{"formula": "α-GeSe", "sg": "Pnma", "case": "on the r2SCAN+D4 structure", "xc": "r²SCAN", "remark": "of the electrons alone, at long wavelengths", "index of refraction": 3.49, "birefringence δ": 0.190, "experimental value": "refractive index = 4.25 (at 589 nm)"}
{"formula": "cubic magnesium silicide", "xc": "LDA", "ω_max(Γ) with LO-TO splitting [cm-1]": 348, "νLO(Γ) [cm-1]": 348, "experimental value": "zone-centre LO phonon = 350 cm⁻¹ (300 K, free-carrier Drude term subtracted, dispersive Fourier reflection spectroscopy)"}